Computed values

When the reaction MoHCp(CO)3* → MoHCp(CO)2* + CO* on Mo(110) precovered with 11.4 H per nm² (in-plane cell area 1.75 nm²) is calculated with harmonic transition-state theory on optB88-vdW//rev-vdW-DF2 (remark: the same calculation in rev-vdW-DF2 missed its lab check on clean surfaces' barriers; the saddle has no imaginary mode on a rigid slab; DFT didn't follow the whole path; the saddle is mainly another motion than the bond's breaking; may be too fast, as any rise to the separated fragments isn't counted), the log10 γ (reaction probability per gas-phase collision with the surface, no blocking by the layer, 300 °C) is 0.0. When the conversion of adsorbed 1,3-cyclohexadiene into cyclo[CH2CHCHCHCHCH]* and H* on Ru(0001) precovered with 2.0 CH2CHCHCH2/nm² (1.02 nm² cell, chd: 1,3-cyclohexadiene) is calculated with harmonic transition-state theory on rev-vdW-DF2 (remark: this method missed its lab check on clean surfaces' barriers; the barrier may be too high, as the path starts above the reactants' lowest state; any barrier to entering the layer is left out; may be too fast, as any rise to the separated fragments isn't counted), the log10 γ (reaction probability per gas-phase collision with the surface, no blocking by the layer, 300 °C) is 0.0.